[rev-vdW-DF2] TDMAT adsorbate on the otherwise clean Pt(111) surface, coverage 0.94 per nm², intact (remark: the same calculation in r2SCAN+rVV10 missed its lab check): adsorption energy (negative if bound) = -2.89 eV
[DFT-PBEsol] wurtzite-structure AlN containing 2.08 at.% lithium and 4.17 at.% titanium relative to total cations, stress-free, one quasi-random Al45Ti2LiN48 cell, uniform polarization reversal through the layered hexagonal structure (remark: the same calculation in r2SCAN+rVV10 missed its lab check; real films switch at far lower fields): ideal coercive field from the steepest point of the switching energy profile, forward = 21.8 MV/cm, intrinsic coercive field from the maximum slope of the switching path, backward = 21.9 MV/cm
[DFT-r2SCAN] amorphous gallium-zinc oxide (5:1 Ga:Zn), 12 O atoms (those within 4 Å of the defect) at an O vacancy (charge 0; the missing O was bonded to 3 Ga; nearest metals Ga at 1.5 Å, Ga at 1.5 Å, Ga at 2.4 Å, Ga at 2.9 Å and Ga at 3.3 Å) (remark: not checked against measurements; a learned potential made the glass): average initial-state O 1s BE shift vs. the same atoms in the defect-free cell = -0.04 eV
[RPBE//r2SCAN+rVV10] Rh(111) slab, initially bare, with Br surface coverage of 16.1 atoms per square nanometre, 0.75 nm² cell (remark: a rebuilt layer, which a real surface needn't reach; r2SCAN+rVV10 missed its lab check on level shifts; r2SCAN+rVV10's magnetism here may be an artefact): electron work function = 6.40 eV, Δφ vs. the unmodified surface = 1.41 eV
[HSE06 on r2SCAN geometries] additional manganese atom in the amorphous InGaZnO₄ matrix, charge +3, Fermi level at mid-gap, mean over cells' lowest sites (remark: not checked against measurements; a learned potential made the glass): E_sol (ref. free Mn atom) = -7.07 eV
[LC-ωPBE-D3(BJ)/SMD//B3LYP-D4] two-HF cleavage of the Si–C bond of Si(OH)₂F–CH₂SiH₃ in aqueous solution, a cluster model of either SiC or SiCO, 3 further explicit waters, etchant at 1 mol/L, its parts already together, an alternative to the lowest path found, associative path (remark: this method missed its lab check): largest free energy barrier at 25 °C measured from the reactants or any preceding minimum = 156.2 kJ/mol
[DFT-r2SCAN] wurtzite AlN (P6₃mc, #186), pair made of a B-on-Al substitution and interstitial N (B_{Al}–Nᵢ), charge +2, Cs symmetry: interatomic distance d_B–N from the defect B, averaged over 3 adjacent N atoms = 1.461 Å, mean separation of the defect's nitrogen atom from 2 neighbouring nitrogen atoms = 1.420 Å, total spin moment m_spin = 1 μ_B
[transition-state theory on RPBE with PBEsol's prefactor] single nickel adatom at the B-type step edge, with its triangular microfacet, on ruthenium (0001) (remark: the same calculation in r2SCAN+rVV10 missed its lab check on barriers): step-down hop rate per path at 25 °C = 31000 s⁻¹, step-down hop rate per path at 100 °C = 1.2e+06 s⁻¹, step-down hop rate per path at 250 °C = 7.4e+07 s⁻¹, step-down hop rate per path at 400 °C = 7.4e+08 s⁻¹
[PBE0-D3(BJ)/SMD//B3LYP-D4] Zr–O bond cleavage by H₃PO₄ in the zirconium silicate cluster model Zr(OSiH₃)₂(OH)-OSiH₃ in aqueous solution, 3 further explicit waters, etchant at 1 mol/L, a path on which the metal first binds the new group (remark: this method missed its lab check; includes the metal's uptake of water; the metal may hold too few waters; forms with a further bridge, which can be much lower, were left out): ΔGRC relative to isolated reactants (T = 25 °C) = -41.4 kJ/mol, ΔG_TS1 relative to the sum of the isolated reactants (Zr–O bond making, T = 25 °C) = -0.4 kJ/mol, ΔG of the first intermediate (bond unbroken, new non-aqua ligand on the metal) vs. separated reactants at 25 °C = -62.7 kJ/mol, relative Gibbs energy ΔG of INT2 (bond uncleaved, incoming non-water group bound to the metal, 25 °C, separated reactants as zero) = -37.5 kJ/mol, Gibbs free energy of TS3 (Zr-O bond cleavage) relative to the separated reactants at 25 °C = -3.4 kJ/mol, G(product complex) − G(separated reactants) at 25 °C = -34.5 kJ/mol
[PBEsol ΔSCF on r2SCAN geometries] amorphous HfO2 between TiN(001) electrodes, O atom (bonded to 2 Hf at 1.92 to 2.01 Å with an angle of 130°; 2.6 Å from the defect's centre; 4.2 Å into the amorphous HfO2 from the electrode's outer plane) at F on O's site (2.0 Å into the amorphous HfO2 from the electrode's outer plane) in a stack (remark: atoms' shifts narrowly missed their lab check; one small model of the interface; the stack has a lower, rebuilt form): ΔBE (O 1s, same atom, with defect minus without) = 0.18 eV, contribution of initial-state effects to the oxygen 1s XPS shift compared with the same atom without the defect = 0.13 eV, screening part of the defect-induced O 1s core-level shift (same atom, with vs. without the defect) = 0.05 eV
[DFT-r2SCAN] InAs (F-43m) with N on 6.25% of the As sites (1.1×10²¹ cm⁻³), periodic array of neutral dopants, at the undoped r2SCAN+rVV10 lattice, no spin-orbit coupling (remark: not checked against measurements; the doped cell's gap is inverted; the doped cell is a semimetal): VBM energy of the doped crystal relative to the pristine VBM, after alignment at the host cores = -0.061 eV, unfolded spectral weight of the valence band maximum = 91 %, fraction of the valence band edge state on nitrogen = 2.8 %, doping-induced conduction band edge shift (aligned at the host cores) = -0.504 eV, spectral weight retained by the conduction band edge = 84 %, N contribution to the conduction band minimum = 4.0 %
[r2SCAN-D4/SMD//B3LYP-D4 with no outer waters] aqueous conversion of [Cu(C5HF6O2)(H2O)4]⁺ (octahedral, doublet, ligand bound by 2 carbonyl O) to [Cu(C5HF6O2)(H2O)2]⁺ (square planar, doublet, ligand bound by 2 carbonyl O), balanced by liquid water; ligand, in any protonation state: hexafluoroacetylacetonate (remark: not checked against measurements): standard ΔG at 25 °C = 16.7 kJ/mol